At the harmonic transition-state theory on r2SCAN+rVV10//rev-vdW-DF2 level, the reaction Ni(EtCp)* → Ni(cyclo[C(CHCH3)CHCHCHCH])* + H* on Ni/Si-terminated NiSi(111) (remark: the same calculation in rev-vdW-DF2 missed its lab check on barriers; the barrier may be too low, as DFT didn't follow the whole path) shows a log10 of the forward rate coefficient in s⁻¹ at 200 °C of 6.5, a log10 of the forward rate coefficient in s⁻¹ at 300 °C of 7.6, a log10 of the forward rate coefficient in s⁻¹ at 400 °C of 8.4 and a log10 of the reverse rate constant in s⁻¹ at 300 °C, per site at unit coverages of 0.4. According to harmonic transition-state theory on optB88-vdW//rev-vdW-DF2, the reaction WOF4* + Al* → WOF3* + AlF* on W(110) (remark: the same calculation in rev-vdW-DF2 missed its lab check on barriers; the path may rise further; only an estimate, as no saddle converged) has a 200 °C forward rate constant per site at unit coverages, log10(k/s⁻¹) of 13.0, a 300 °C forward rate constant per site at unit coverages, log10(k/s⁻¹) of 13.0, a 400 °C forward rate constant per site at unit coverages, log10(k/s⁻¹) of 13.0 and a log10 of the reverse rate constant in s⁻¹ at 300 °C, per site at unit coverages of -1.5. At the harmonic transition-state theory on r2SCAN+rVV10//rev-vdW-DF2 level, the reaction N2H4* → 2 NH2* on Mo(110) precovered with 8.9 Cl per nm² (1.12 nm² cell) (remark: the same calculation in rev-vdW-DF2 missed its lab check on clean surfaces' barriers; the layer rearranges into a higher form than its reference, and a lower one may exist) shows a log10 of the forward rate coefficient in s⁻¹ at 200 °C of 6.7, a log10 of the forward rate coefficient in s⁻¹ at 300 °C of 7.9, a log10 of the forward rate coefficient in s⁻¹ at 400 °C of 8.8 and a log10 of the reverse rate constant in s⁻¹ at 300 °C, per site at unit coverages of -7.5. According to harmonic transition-state theory on rev-vdW-DF2, SiICH2CHCH2(a) → SiCH2CHCH2(a) + I(a) on CoSi(100)-Co/Si (remark: this method missed its lab check on barriers) has a log10 of the forward rate coefficient in s⁻¹ at 200 °C of 8.0, a log10 of the forward rate coefficient in s⁻¹ at 300 °C of 8.7, a log10 of the forward rate coefficient in s⁻¹ at 400 °C of 9.2 and a log10 of the reverse rate constant in s⁻¹ at 300 °C, per site at unit coverages of 11.3. At the harmonic transition-state theory on RPBE//rev-vdW-DF2 level, the reaction tmm* → CH2C(CH)CH2* + H* on Ru(0001) (tmm: trimethylenemethane) shows a log10 of the forward rate coefficient in s⁻¹ at 200 °C of 5.2, a log10 of the forward rate coefficient in s⁻¹ at 300 °C of 6.6, a log10 of the forward rate coefficient in s⁻¹ at 400 °C of 7.6 and a log10 of the reverse rate constant in s⁻¹ at 300 °C, per site at unit coverages of 8.0. At the harmonic transition-state theory on RPBE//rev-vdW-DF2 level, the reaction AlCpCl2* → AlCpCl* + Cl* on Al/Co-terminated CoAl(110) shows a log10 of the forward rate coefficient in s⁻¹ at 200 °C of 11.3, a log10 of the forward rate coefficient in s⁻¹ at 300 °C of 11.6, a log10 of the forward rate coefficient in s⁻¹ at 400 °C of 11.7, a log10 of the reverse rate constant in s⁻¹ at 300 °C, per site at unit coverages of 10.1 and a log10 of the reactive sticking probability at 300 °C of 0.0. At the harmonic transition-state theory on rev-vdW-DF2 level, CH3CH(a) → CH3C(a) + H(a) on NiAl(110)-Al/Ni (remark: this method missed its lab check on barriers) shows a log10 of the forward rate coefficient in s⁻¹ at 200 °C of 10.6, a log10 of the forward rate coefficient in s⁻¹ at 300 °C of 11.1, a log10 of the forward rate coefficient in s⁻¹ at 400 °C of 11.5 and a log10 of the reverse rate constant in s⁻¹ at 300 °C, per site at unit coverages of 6.8. At the harmonic transition-state theory on optB88-vdW//rev-vdW-DF2 level, the reaction Al(CH3)2* + IrCl(CO)3* → Al(CH3)2Cl* + Ir(CO)3* on the Al/Ir-terminated IrAl(110) surface (remark: the same calculation in rev-vdW-DF2 missed its lab check on barriers) shows a 200 °C forward rate constant per site at unit coverages, log10(k/s⁻¹) of 11.6, a 300 °C forward rate constant per site at unit coverages, log10(k/s⁻¹) of 11.9, a 400 °C forward rate constant per site at unit coverages, log10(k/s⁻¹) of 12.1 and a log10 of the reverse rate constant in s⁻¹ at 300 °C, per site at unit coverages of 3.3. At the harmonic transition-state theory on optB88-vdW//rev-vdW-DF2 level, the reaction Ta(C2H5)Br4* → Ta(C2H4)Br4* + H* on Al-terminated Al3Ta(110) (remark: the same calculation in rev-vdW-DF2 missed its lab check on barriers; the barrier may be too low, as DFT didn't follow the whole path) shows a log10 of the forward rate coefficient in s⁻¹ at 200 °C of 7.6, a log10 of the forward rate coefficient in s⁻¹ at 300 °C of 8.5, a log10 of the forward rate coefficient in s⁻¹ at 400 °C of 9.1 and a log10 of the reverse rate constant in s⁻¹ at 300 °C, per site at unit coverages of 10.8. At the harmonic transition-state theory on rev-vdW-DF2 level, the reaction Ir(EtCp)(chd)* + O* → Ir(cyclo[C(CHCH3)CHCHCHCH])(chd)* + OH* on Ir(211) (chd: 1,3-cyclohexadiene) (remark: this method missed its lab check on barriers) shows a 200 °C forward rate constant per site at unit coverages, log10(k/s⁻¹) of -6.3, a 300 °C forward rate constant per site at unit coverages, log10(k/s⁻¹) of -3.0, a 400 °C forward rate constant per site at unit coverages, log10(k/s⁻¹) of -0.6 and a log10 of the reverse rate constant in s⁻¹ at 300 °C, per site at unit coverages of -10.9. At the harmonic transition-state theory on optB88-vdW//rev-vdW-DF2 level, the reaction CH2NH2* → CHNH2* + H* on Al/Rh-terminated RhAl(110) (remark: the same calculation in rev-vdW-DF2 missed its lab check on barriers) shows a log10 of the forward rate coefficient in s⁻¹ at 200 °C of 6.3, a log10 of the forward rate coefficient in s⁻¹ at 300 °C of 7.4, a log10 of the forward rate coefficient in s⁻¹ at 400 °C of 8.2 and a log10 of the reverse rate constant in s⁻¹ at 300 °C, per site at unit coverages of 6.7. According to harmonic transition-state theory on r2SCAN+rVV10//rev-vdW-DF2, PF* → F* + P* on Rh(211) (remark: the same calculation in rev-vdW-DF2 missed its lab check on barriers; the slab's lower magnetic state isn't used) has a log10 of the forward rate coefficient in s⁻¹ at 200 °C of 2.7, a log10 of the forward rate coefficient in s⁻¹ at 300 °C of 4.5, a log10 of the forward rate coefficient in s⁻¹ at 400 °C of 5.8 and a log10 of the reverse rate constant in s⁻¹ at 300 °C, per site at unit coverages of 4.0.